wurtzite Al0.83Sc0.17N alloyed with La at 16.7% of the cation sites, fully relaxed Al32Sc8La8N48 supercell, one special quasi-random structure / r²SCAN / ε⊥^S (static, E ⊥ c): 12.47 / static relative permittivity εr along c at constant strain: 14.98
gaseous CuHCl, name: chlorohydridocopper / ωB97M-V//ωB97X-D3(BJ) (remark: not checked against measurements; the double hybrid and the other functionals disagree) / VEA: 3.42 eV / EA_ad: 3.42 eV / vertical photodetachment energy of the anion: 3.48 eV